Relaxed structures from a DFT study of Ge on Si's site at the C core of the Frank partial of vacancy type in SiC (P63mc)

They can include metastable forms and reference structures, such as a clean host or a free molecule. Learned potentials proposed many of the starting structures, and made any amorphous part.

The defect in the dipole's cell (C360GeSi359, charge +1, net moment 1 μB), relaxed in r2SCAN:
720
Lattice="15.9459 -19.0004 0.0069 16.0182 19.0004 0.1043 0 0 12.3107" pbc="T T T"
Si 17.69 -13.536 0.03
C 17.709 -11.622 0.043
Si 15.935 -10.963 0.027
C 15.939 -9.071 0.036
C 14.212 -6.496 0.033
Si 5.334 3.017 0.038
Si 21.257 -10.864 0.067
C 21.254 -8.983 0.065
Si 19.474 -8.424 0.058
Si 24.8 -8.038 0.071
C 19.489 -6.539 0.07
Si 15.995 -5.932 0.056
Si 21.243 -5.86 0.076
C 16.051 -4.062 0.082
C 21.262 -3.995 0.092
Si 12.583 -3.359 0.062
Si 17.812 -3.436 0.096
C 17.892 -1.564 0.131
C 12.732 -1.531 0.128
Si 11.032 -0.903 0.148
Si 16.155 -0.938 0.128
Si 21.366 -0.91 0.144
C 8.962 2.842 0.114
C 14.287 3.403 0.13
C 19.485 3.424 0.143
Si 10.726 3.736 0.124
Si 21.241 3.993 0.141
Si 16.028 4.056 0.131
C 5.343 4.94 0.056
C 10.677 5.593 0.105
Si 7.1 5.765 0.082
C 16.003 5.929 0.112
C 21.268 5.854 0.105
Si 12.452 6.37 0.107
Si 17.765 6.575 0.109
C 7.12 7.664 0.076
C 12.465 8.248 0.093
C 17.766 8.468 0.09
Si 10.658 8.681 0.086
Si 15.989 9.08 0.09
C 10.663 10.561 0.071
C 11.044 0.891 0.189
C 16.128 0.928 0.156
Si 9.239 1.001 0.249
Si 14.393 1.544 0.151
Si 19.539 1.554 0.204
C 21.274 0.919 0.292
C 8.039 -3.354 1.338
Si 7.996 -5.251 1.43
Ge 6.187 0.378 1.401
C 25.252 0.465 1.356
C 16.751 -16.741 1.531
C 13.22 -14.036 1.525
Si 15.015 -13.482 1.545
C 9.725 -11.104 1.52
Si 13.281 -10.826 1.545
C 7.947 -8.395 1.493
Si 11.522 -8.163 1.53
C 11.542 -6.284 1.532
C 6.18 -5.669 1.482
Si 9.861 -3.064 1.55
C 2.623 -2.895 1.479
Si 4.45 -2.302 1.466
Si 24.232 -1.102 1.543
C 4.356 -0.358 1.51
Si 0.739 0.334 1.502
Si 27.172 0.532 1.501
Si 2.62 2.905 1.546
C 18.595 -14.178 1.573
Si 20.375 -13.472 1.598
C 15.036 -11.567 1.561
C 20.389 -11.559 1.605
Si 18.596 -10.977 1.587
C 18.599 -9.084 1.592
C 13.272 -8.937 1.552
C 23.926 -8.745 1.611
Si 16.832 -8.452 1.58
Si 22.121 -8.297 1.607
C 16.855 -6.565 1.594
C 22.124 -6.431 1.614
Si 18.619 -5.932 1.61
Si 13.359 -5.847 1.57
Si 23.871 -5.707 1.606
C 18.66 -4.061 1.631
C 13.428 -3.998 1.6
C 23.849 -3.888 1.602
Si 15.208 -3.425 1.622
Si 20.408 -3.401 1.637
Si 25.501 -2.975 1.6
C 29.106 -2.934 1.584
C 30.863 -0.303 1.586
C 6.293 2.433 1.57
C 27.351 2.522 1.584
Si 29.169 3.029 1.608
Si 8.025 3.327 1.638
Si 23.867 3.801 1.582
C 8.019 5.223 1.628
C 23.923 5.647 1.593
C 13.364 5.834 1.649
Si 25.744 6.001 1.611
Si 9.771 6.098 1.639
Si 15.121 6.535 1.648
Si 20.409 6.512 1.641
C 9.794 7.978 1.627
Si 7.98 8.38 1.615
C 15.12 8.422 1.632
C 20.414 8.395 1.622
Si 23.99 8.717 1.607
Si 13.327 8.939 1.629
Si 18.654 9.083 1.626
C 13.319 10.839 1.612
C 18.644 10.985 1.612
Si 11.511 11.297 1.608
Si 22.207 11.416 1.604
Si 16.859 11.636 1.611
C 11.497 13.212 1.597
C 16.844 13.559 1.597
Si 13.217 14.087 1.592
Si 18.642 14.179 1.594
Si 14.962 16.756 1.584
C 15.307 -1.56 1.662
C 20.502 -1.541 1.675
C 10.04 -1.232 1.713
Si 13.586 -0.929 1.667
Si 18.746 -0.935 1.676
C 13.574 0.915 1.693
C 18.697 0.929 1.73
Si 11.838 1.491 1.713
Si 16.962 1.562 1.698
C 11.669 3.305 1.667
C 16.889 3.439 1.673
C 22.082 3.363 1.685
Si 13.406 3.984 1.666
Si 18.636 4.059 1.677
C 18.634 5.935 1.652
C 8.84 -0.208 1.845
Si 22.162 1.518 1.871
C 7.516 -0.714 2.214
Si 7.238 -2.555 2.849
Si 24.47 1.277 2.84
C 14.021 -16.688 3.043
Si 8.856 -7.869 3.029
C 8.857 -5.977 2.991
Si 5.333 -4.938 3.021
C 5.376 -2.968 2.992
C 1.676 -0.313 3.043
Si 15.846 -16.087 3.068
C 15.897 -14.164 3.086
Si 17.691 -13.538 3.108
Si 12.37 -13.298 3.064
C 17.709 -11.624 3.12
C 12.379 -11.387 3.08
Si 15.935 -10.964 3.105
Si 21.258 -10.868 3.145
Si 10.633 -10.578 3.062
C 15.94 -9.072 3.113
C 21.255 -8.986 3.143
C 10.607 -8.691 3.063
Si 14.184 -8.372 3.097
Si 19.475 -8.425 3.135
Si 24.8 -8.039 3.149
C 14.213 -6.497 3.109
C 19.489 -6.54 3.147
C 24.803 -6.169 3.145
Si 15.996 -5.932 3.133
Si 10.687 -5.603 3.067
Si 26.524 -5.268 3.143
C 10.752 -3.743 3.092
Si 12.588 -3.361 3.139
Si 22.998 -3.313 3.139
C 26.495 -3.34 3.137
Si 28.154 -2.334 3.118
C 23.161 -1.417 3.113
C 28.045 -0.27 3.066
Si 3.491 0.333 3.061
Si 29.935 0.358 3.116
C 3.549 2.262 3.086
Si 5.342 2.977 3.117
C 24.686 3.095 3.102
Si 26.53 3.325 3.129
C 5.355 4.911 3.132
C 26.591 5.246 3.149
Si 23.066 6.329 3.142
C 23.071 8.202 3.145
C 10.663 10.56 3.149
C 21.307 10.851 3.146
Si 14.175 11.552 3.148
Si 19.544 11.595 3.148
C 14.149 13.494 3.134
C 19.542 13.523 3.134
Si 15.93 14.191 3.134
C 15.9 16.121 3.124
Si 17.72 16.757 3.128
Si 21.243 -5.86 3.154
C 16.052 -4.063 3.159
C 21.261 -3.996 3.169
Si 17.812 -3.437 3.173
C 17.893 -1.564 3.208
C 12.749 -1.534 3.207
Si 11.055 -0.905 3.232
Si 16.157 -0.938 3.205
Si 21.366 -0.91 3.222
C 16.131 0.927 3.234
Si 14.397 1.544 3.229
C 8.964 2.835 3.188
C 14.287 3.403 3.208
C 19.485 3.424 3.221
Si 10.73 3.736 3.202
Si 21.241 3.993 3.219
Si 16.028 4.056 3.209
C 10.678 5.592 3.183
Si 7.105 5.757 3.161
C 16.004 5.929 3.19
C 21.267 5.854 3.183
Si 12.453 6.37 3.185
Si 17.766 6.575 3.187
C 7.121 7.658 3.154
C 12.465 8.248 3.171
C 17.766 8.468 3.169
Si 10.658 8.68 3.164
Si 21.319 8.959 3.157
Si 15.99 9.08 3.168
C 15.975 10.984 3.153
C 11.061 0.891 3.263
Si 9.26 0.999 3.347
Si 19.538 1.554 3.281
C 21.273 0.919 3.37
C 8.052 -3.381 4.426
C 25.252 0.465 4.434
Si 8.003 -5.265 4.514
Si 4.474 -2.289 4.547
C 16.757 -16.742 4.607
C 18.598 -14.181 4.648
C 13.22 -14.036 4.602
Si 15.015 -13.482 4.623
C 15.036 -11.567 4.638
C 9.726 -11.104 4.598
Si 13.281 -10.826 4.623
C 13.273 -8.938 4.63
C 7.948 -8.397 4.571
Si 11.523 -8.165 4.607
C 11.544 -6.287 4.609
Si 13.36 -5.848 4.648
C 6.183 -5.671 4.561
Si 9.867 -3.064 4.626
C 2.638 -2.883 4.557
Si 24.232 -1.102 4.621
C 4.425 -0.323 4.599
Si 0.753 0.335 4.58
Si 27.172 0.533 4.578
Si 2.628 2.901 4.628
Si 20.381 -13.484 4.675
C 20.392 -11.567 4.679
Si 18.598 -10.98 4.663
C 18.6 -9.086 4.669
C 23.926 -8.746 4.688
Si 16.832 -8.453 4.658
Si 22.121 -8.297 4.684
C 16.855 -6.566 4.672
C 22.124 -6.432 4.691
Si 18.619 -5.933 4.687
Si 23.871 -5.707 4.684
C 18.66 -4.061 4.709
C 13.43 -4 4.678
C 23.849 -3.888 4.679
Si 15.21 -3.426 4.701
Si 20.408 -3.401 4.715
Si 25.501 -2.975 4.677
C 29.108 -2.933 4.662
C 15.313 -1.561 4.741
Si 13.594 -0.93 4.747
C 30.871 -0.302 4.662
Si 6.155 0.406 4.667
C 6.293 2.347 4.659
C 27.351 2.522 4.661
Si 29.169 3.03 4.685
Si 8.025 3.305 4.723
C 11.669 3.305 4.747
Si 23.867 3.802 4.66
Si 13.406 3.983 4.745
C 8.016 5.208 4.706
C 23.923 5.647 4.671
C 13.364 5.834 4.727
C 18.634 5.935 4.729
Si 25.744 6.001 4.689
Si 9.77 6.092 4.718
Si 15.121 6.535 4.726
Si 20.409 6.512 4.719
C 9.793 7.974 4.705
Si 7.98 8.378 4.692
C 15.12 8.422 4.71
C 20.414 8.395 4.7
Si 23.99 8.716 4.684
Si 13.327 8.939 4.707
Si 18.654 9.084 4.704
C 13.319 10.839 4.69
C 18.646 10.986 4.69
Si 11.512 11.297 4.685
Si 22.208 11.415 4.683
Si 16.861 11.639 4.688
C 11.498 13.212 4.675
C 16.849 13.564 4.675
Si 13.218 14.088 4.67
Si 18.649 14.186 4.673
Si 14.965 16.758 4.661
C 20.502 -1.541 4.753
C 10.04 -1.227 4.776
Si 18.745 -0.935 4.754
C 13.579 0.914 4.771
C 18.697 0.929 4.808
Si 11.844 1.491 4.794
Si 16.961 1.562 4.778
C 16.889 3.438 4.751
C 22.082 3.363 4.763
Si 18.636 4.058 4.755
C 8.839 -0.171 4.9
Si 22.162 1.518 4.949
C 7.474 -0.704 5.173
Si 7.239 -2.519 5.899
Si 24.47 1.277 5.917
C 14.021 -16.688 6.119
Si 15.847 -16.087 6.144
Si 12.37 -13.298 6.141
Si 10.634 -10.579 6.14
C 10.608 -8.693 6.142
Si 8.858 -7.874 6.108
C 8.862 -5.987 6.071
Si 10.688 -5.605 6.144
Si 5.337 -4.932 6.099
C 5.382 -2.962 6.071
C 1.687 -0.309 6.121
C 28.045 -0.269 6.141
C 15.897 -14.164 6.162
Si 17.691 -13.539 6.184
C 17.71 -11.624 6.197
C 12.379 -11.388 6.157
Si 15.935 -10.964 6.182
Si 21.259 -10.868 6.22
C 15.94 -9.072 6.191
C 21.255 -8.986 6.219
Si 14.184 -8.372 6.175
Si 19.476 -8.425 6.213
Si 24.8 -8.039 6.226
C 14.212 -6.497 6.189
C 19.489 -6.541 6.225
C 24.804 -6.169 6.222
Si 15.995 -5.932 6.212
Si 21.243 -5.86 6.231
Si 26.524 -5.268 6.22
C 16.051 -4.063 6.238
C 21.262 -3.996 6.247
C 10.756 -3.745 6.168
Si 12.589 -3.361 6.216
Si 22.998 -3.313 6.216
C 26.495 -3.34 6.214
Si 28.154 -2.334 6.195
C 23.161 -1.417 6.19
Si 3.512 0.338 6.161
Si 29.936 0.359 6.19
C 3.554 2.266 6.171
Si 5.353 2.965 6.217
C 24.686 3.095 6.179
Si 26.53 3.325 6.206
C 5.357 4.905 6.209
C 26.591 5.246 6.227
Si 7.104 5.754 6.239
Si 23.066 6.329 6.22
C 7.122 7.657 6.23
C 12.464 8.247 6.248
C 23.072 8.202 6.223
C 17.766 8.468 6.246
Si 10.658 8.679 6.242
Si 21.319 8.959 6.235
Si 15.99 9.081 6.245
C 10.663 10.559 6.226
C 21.308 10.851 6.224
C 15.976 10.985 6.23
Si 14.176 11.553 6.226
Si 19.546 11.598 6.226
C 14.151 13.495 6.211
C 19.545 13.526 6.213
Si 15.932 14.193 6.212
C 15.903 16.124 6.201
Si 17.726 16.762 6.206
Si 17.812 -3.437 6.252
C 17.892 -1.564 6.288
C 12.749 -1.535 6.283
Si 11.054 -0.905 6.3
Si 16.155 -0.938 6.286
Si 21.366 -0.91 6.299
C 11.06 0.891 6.338
C 16.129 0.927 6.314
Si 14.394 1.543 6.311
C 8.961 2.832 6.273
C 14.286 3.403 6.287
C 19.485 3.424 6.299
Si 10.725 3.733 6.282
Si 21.241 3.993 6.297
Si 16.027 4.056 6.287
C 10.677 5.59 6.262
C 16.003 5.929 6.268
C 21.268 5.854 6.26
Si 12.452 6.369 6.263
Si 17.765 6.575 6.265
C 21.273 0.919 6.448
Si 9.252 0.987 6.397
Si 19.538 1.554 6.359
C 8.058 -3.389 7.486
C 25.252 0.465 7.511
C 7.948 -8.396 7.65
C 6.183 -5.67 7.639
Si 8.004 -5.268 7.586
C 2.636 -2.882 7.635
Si 4.471 -2.274 7.627
C 16.753 -16.741 7.683
C 18.596 -14.177 7.725
C 13.221 -14.036 7.68
Si 15.016 -13.482 7.7
Si 20.377 -13.475 7.747
C 15.037 -11.567 7.716
C 9.726 -11.104 7.676
Si 18.597 -10.978 7.74
Si 13.281 -10.826 7.701
C 18.599 -9.085 7.746
C 13.272 -8.937 7.708
Si 16.832 -8.452 7.736
Si 11.523 -8.164 7.686
C 11.542 -6.285 7.69
Si 13.359 -5.847 7.727
Si 9.87 -3.068 7.699
C 29.106 -2.934 7.738
Si 24.232 -1.102 7.698
C 4.412 -0.321 7.703
C 30.865 -0.302 7.735
Si 0.743 0.335 7.652
Si 27.173 0.533 7.655
C 27.351 2.522 7.738
Si 2.624 2.905 7.707
Si 23.867 3.802 7.737
C 23.924 5.647 7.749
Si 13.218 14.087 7.747
Si 18.649 14.188 7.75
Si 14.963 16.757 7.737
C 20.39 -11.561 7.752
C 23.926 -8.746 7.765
Si 22.121 -8.297 7.761
C 16.855 -6.566 7.75
C 22.124 -6.432 7.768
Si 18.619 -5.933 7.765
Si 23.871 -5.707 7.761
C 18.66 -4.061 7.787
C 13.427 -3.998 7.759
C 23.849 -3.888 7.757
Si 15.207 -3.425 7.78
Si 20.408 -3.401 7.793
Si 25.501 -2.975 7.754
C 15.305 -1.56 7.822
C 20.502 -1.541 7.831
C 10.048 -1.235 7.848
Si 13.583 -0.93 7.829
Si 18.745 -0.935 7.832
C 6.292 2.391 7.764
Si 29.169 3.03 7.762
Si 8.015 3.312 7.803
C 11.665 3.302 7.827
C 16.889 3.438 7.829
C 22.083 3.363 7.841
Si 13.403 3.982 7.823
Si 18.636 4.058 7.833
C 8.016 5.215 7.785
C 13.362 5.833 7.805
C 18.634 5.935 7.807
Si 25.744 6 7.766
Si 9.768 6.093 7.796
Si 15.12 6.535 7.804
Si 20.409 6.512 7.797
C 9.793 7.975 7.783
Si 7.98 8.379 7.769
C 15.12 8.421 7.787
C 20.414 8.395 7.777
Si 23.99 8.717 7.763
Si 13.327 8.939 7.784
Si 18.654 9.084 7.781
C 13.319 10.839 7.767
C 18.646 10.986 7.767
Si 11.511 11.297 7.763
Si 22.207 11.415 7.76
Si 16.861 11.639 7.766
C 11.498 13.212 7.752
C 16.849 13.564 7.753
C 8.839 -0.199 7.93
C 13.571 0.914 7.853
C 18.697 0.929 7.886
Si 11.831 1.487 7.872
Si 16.961 1.562 7.856
Si 22.163 1.518 8.026
C 7.494 -0.746 8.147
Si 6.101 0.474 8.177
Si 7.242 -2.546 8.951
Si 24.47 1.277 8.995
C 5.379 -2.961 9.146
C 14.02 -16.688 9.196
Si 15.845 -16.087 9.221
C 15.897 -14.164 9.24
Si 12.37 -13.298 9.219
C 12.379 -11.388 9.235
Si 10.634 -10.578 9.218
C 10.607 -8.691 9.22
Si 8.856 -7.87 9.187
C 8.857 -5.979 9.152
Si 10.685 -5.601 9.225
Si 5.333 -4.932 9.175
C 1.648 -0.312 9.196
C 28.044 -0.27 9.219
Si 3.453 0.325 9.23
C 3.542 2.27 9.249
Si 17.691 -13.536 9.262
C 17.71 -11.622 9.274
Si 15.935 -10.963 9.26
Si 21.257 -10.865 9.297
C 15.939 -9.071 9.269
C 21.254 -8.984 9.297
Si 14.184 -8.372 9.253
Si 19.475 -8.424 9.29
Si 24.8 -8.039 9.304
C 14.212 -6.496 9.266
C 19.489 -6.54 9.303
C 24.803 -6.169 9.299
Si 15.995 -5.932 9.289
Si 21.243 -5.86 9.309
Si 26.524 -5.269 9.297
C 16.051 -4.062 9.316
C 21.262 -3.996 9.324
C 10.747 -3.739 9.252
Si 12.582 -3.359 9.297
Si 17.812 -3.436 9.329
Si 22.998 -3.313 9.294
C 26.494 -3.34 9.291
Si 28.153 -2.334 9.272
C 23.161 -1.417 9.268
Si 29.933 0.358 9.267
Si 5.34 3.021 9.291
C 24.686 3.095 9.257
Si 26.531 3.325 9.284
C 5.344 4.94 9.289
C 26.591 5.246 9.304
C 10.675 5.591 9.339
Si 7.102 5.763 9.316
C 16.003 5.929 9.345
C 21.268 5.854 9.338
Si 23.066 6.329 9.297
Si 12.451 6.369 9.34
Si 17.765 6.575 9.342
C 7.121 7.663 9.308
C 12.464 8.247 9.326
C 23.071 8.202 9.301
C 17.766 8.468 9.323
Si 10.658 8.68 9.319
Si 21.319 8.959 9.312
Si 15.989 9.08 9.323
C 10.663 10.56 9.303
C 21.307 10.851 9.302
C 15.975 10.984 9.307
Si 14.175 11.552 9.303
Si 19.545 11.597 9.303
C 14.148 13.493 9.289
C 19.543 13.524 9.29
Si 15.929 14.19 9.289
C 15.895 16.12 9.278
Si 17.714 16.758 9.281
C 17.891 -1.564 9.365
C 12.731 -1.531 9.368
Si 11.028 -0.907 9.388
Si 16.154 -0.938 9.363
Si 21.366 -0.91 9.377
C 11.032 0.887 9.42
C 16.128 0.928 9.391
Si 14.393 1.544 9.387
Si 19.539 1.554 9.437
C 8.955 2.835 9.35
C 14.286 3.403 9.364
C 19.485 3.424 9.376
Si 10.72 3.732 9.36
Si 21.241 3.993 9.374
Si 16.027 4.056 9.364
C 21.274 0.919 9.525
Si 9.219 0.984 9.474
C 8.036 -3.358 10.571
Si 6.078 0.46 10.597
C 25.252 0.464 10.589
C 7.947 -8.396 10.728
C 6.179 -5.669 10.716
Si 7.995 -5.253 10.666
C 2.625 -2.89 10.71
Si 4.452 -2.277 10.702
Si 0.73 0.334 10.734
Si 27.172 0.532 10.733
C 16.748 -16.741 10.763
C 18.594 -14.175 10.805
C 13.221 -14.036 10.757
Si 15.016 -13.482 10.778
Si 20.371 -13.462 10.83
C 15.037 -11.566 10.794
C 20.388 -11.552 10.834
C 9.726 -11.104 10.754
Si 18.595 -10.974 10.819
Si 13.281 -10.826 10.778
C 18.598 -9.082 10.824
C 13.272 -8.937 10.786
C 23.926 -8.744 10.843
Si 16.831 -8.451 10.813
Si 22.121 -8.297 10.839
Si 11.522 -8.163 10.763
C 16.855 -6.565 10.828
C 22.123 -6.431 10.846
C 11.542 -6.285 10.767
Si 18.619 -5.932 10.842
Si 13.359 -5.847 10.804
Si 23.871 -5.707 10.839
C 13.427 -3.998 10.835
C 23.85 -3.888 10.834
Si 9.851 -3.057 10.784
Si 25.501 -2.975 10.832
C 29.104 -2.935 10.817
Si 24.232 -1.102 10.776
C 4.35 -0.333 10.773
C 30.857 -0.303 10.816
C 6.268 2.425 10.839
C 27.351 2.521 10.817
Si 2.619 2.906 10.783
Si 29.169 3.029 10.84
Si 23.867 3.801 10.815
C 23.924 5.647 10.826
Si 25.744 6.001 10.844
Si 7.979 8.381 10.847
Si 23.989 8.717 10.841
C 13.319 10.838 10.845
C 18.645 10.985 10.844
Si 11.511 11.297 10.84
Si 22.207 11.416 10.838
Si 16.86 11.637 10.843
C 11.497 13.212 10.83
C 16.845 13.561 10.83
Si 13.217 14.087 10.825
Si 18.643 14.184 10.826
Si 14.959 16.756 10.815
C 18.66 -4.061 10.864
Si 15.207 -3.425 10.857
Si 20.408 -3.401 10.87
C 15.304 -1.559 10.897
C 20.502 -1.541 10.908
C 9.992 -1.22 10.945
Si 13.582 -0.929 10.903
Si 18.745 -0.935 10.909
C 13.566 0.915 10.926
Si 11.825 1.488 10.946
Si 16.962 1.563 10.932
Si 8.004 3.317 10.877
C 11.666 3.303 10.902
C 16.89 3.439 10.906
C 22.083 3.363 10.918
Si 13.403 3.982 10.899
Si 18.636 4.059 10.91
C 8.015 5.22 10.862
C 13.363 5.833 10.882
C 18.634 5.935 10.884
Si 9.767 6.095 10.873
Si 15.12 6.535 10.881
Si 20.409 6.512 10.874
C 9.793 7.977 10.86
C 15.12 8.421 10.865
C 20.414 8.395 10.855
Si 13.327 8.939 10.861
Si 18.654 9.083 10.858
C 18.698 0.93 10.963
C 8.772 -0.16 11.073
Si 22.163 1.518 11.104
C 7.376 -0.648 11.396
Si 7.203 -2.517 12.039
Si 24.47 1.277 12.073
C 8.855 -5.975 12.226
C 5.361 -2.972 12.224
C 14.019 -16.689 12.275
Si 15.844 -16.087 12.3
C 15.896 -14.164 12.319
Si 12.37 -13.298 12.297
C 12.379 -11.387 12.313
Si 10.633 -10.578 12.295
C 10.606 -8.69 12.297
Si 14.184 -8.372 12.331
Si 8.855 -7.868 12.263
Si 10.684 -5.6 12.299
Si 5.327 -4.937 12.252
C 10.747 -3.738 12.325
C 23.162 -1.417 12.346
C 1.648 -0.313 12.275
C 28.043 -0.27 12.299
Si 3.456 0.326 12.292
Si 29.931 0.358 12.348
C 3.541 2.267 12.326
C 24.686 3.095 12.335
C 24.803 -6.169 12.378
Si 26.524 -5.269 12.375
Si 22.998 -3.313 12.372
C 26.494 -3.34 12.37
Si 28.153 -2.334 12.351
Si 26.531 3.325 12.362
C 26.591 5.246 12.382
Si 23.066 6.329 12.375
C 23.071 8.202 12.378
Si 21.319 8.959 12.39
C 21.307 10.851 12.379
C 15.975 10.983 12.385
Si 14.175 11.551 12.381
Si 19.543 11.595 12.38
C 14.148 13.493 12.367
C 19.539 13.52 12.367
Si 15.928 14.189 12.367
C 15.894 16.119 12.356
Si 17.712 16.757 12.358
